1. GaAl3N2As2 [R3m], S-on-N substitution (next to 3 Al and 1 Ga), 1 out of 8: SCAN (remark: doubtful: it includes the strain energy of another functional's geometry) energy of substitution -0.6 eV
2. CoSbS [P213], P substituting for S, 1 in 16: DFT-PBEsol energy of substitution 0.7 eV
3. beta-tin silicon, substitutional In atom, 1 out of 48: DFT (LDA) energy of substitution 0.6 eV
4. Re2S3Se [Pm], Bi-on-Se substitution, 1 out of 4: PET-MAD-S 1.6 (machine-learned potential) (remark: doubtful: it includes the strain energy of another functional's geometry) energy of substitution 0.9 eV
5. B2 ScRu, Ta-on-Sc substitution, 1 out of 16: MACE-MPA-0 (machine-learned potential) energy of substitution -1.0 eV
6. InAuSb2 [P3m1], Hg substituting for Au, 1 in 9: SevenNet-0 (machine-learned potential) energy of substitution 0.0 eV
7. molybdenum monocarbide [P63/mmc], In-on-Mo substitution, 1 out of 18: optB86b-vdW (remark: doubtful: it includes the strain energy of another functional's geometry) energy of substitution 4.4 eV
8. Sc2InGaO6 [Cm], N-on-O substitution (next to 1 Ga), 1 out of 18: DFT-PBE (remark: doubtful) energy of substitution 5.0 eV
9. CaCuP [P63/mmc], Hg substituting for Cu, 1 in 8: vdW-DF2 (remark: doubtful: it includes the strain energy of another functional's geometry) energy of substitution 1.8 eV
10. germanium diselenide [P-3m1], Cr-on-Ge substitution, 1 out of 9: DFT (LDA) (remark: doubtful: it includes the strain energy of another functional's geometry) energy of substitution -0.3 eV
11. copper, substitutional Co atom, 1 out of 27: MACE-MPA-0 (machine-learned potential) energy of substitution 0.7 eV
12. tantalum nitride [P-6m2], W-on-Ta substitution, (0001)-oriented, in-plane biaxial strain of -2.4%, 1 of 18 sites doped: MACE-MPA-0 (machine-learned potential) energy of substitution 1.3 eV
13. InAl2P2As [P3m1], Te-on-As substitution, 1 out of 9: DFT (LDA) (remark: doubtful: it includes the strain energy of another functional's geometry) energy of substitution 1.0 eV
14. D019 Ni3Sn, Cd-on-Sn substitution, 1 out of 6: DFT-PBEsol energy of substitution 1.2 eV
15. elpasolite Rb2NaYF6 [Fm-3m], Zr substituting for Y, 1 in 4: DFT-PBE energy of substitution 3.1 eV
16. NbMoCN [P3m1], W-on-Nb substitution, 1 out of 9: DFT-PBE energy of substitution 0.8 eV
17. Mg4TeO7 [F-43m], Al substituting for Mg, 1 in 8: DFT-PBEsol (remark: doubtful) energy of substitution -1.6 eV
18. demicheleite-(Br) (bismuth sulfobromide), I-on-S substitution, 1 out of 8: PET-MAD-S 1.6+D3(BJ) (machine-learned potential) energy of substitution 0.7 eV
19. TaTiAl8 [P2/m], B-on-Al substitution (site 1 of 4), 1 out of 32: DFT-PBE energy of substitution 1.5 eV
20. PtNiSi2 [P4mm], Fe-on-Pt substitution, 1 out of 8: PET-OMat-S (machine-learned potential) energy of substitution 0.4 eV
21. In2Ga2Se3Te [P1], P-on-Se substitution (site 1 of 3), +1% biaxial strain in the (100) plane (indexed on the ordered cell), 1 in 12: PBE+D3 (remark: doubtful: it includes the strain energy of another functional's geometry) energy of substitution 1.3 eV
22. Sn4Se7S [P3m1], Sb substituting for Se (site 3 of 3), 1 in 21: MACE-MPA-0+D3(BJ) (machine-learned potential) energy of substitution 1.2 eV
23. W2C [P-31m], P substituting for C (site 1 of 2), 1 in 9: DFT-PBE energy of substitution 2.7 eV
24. Zr5Al2C3 [C2/m], N-on-C substitution (site 2 of 2), 1 out of 9: SevenNet-0 (machine-learned potential) energy of substitution -1.8 eV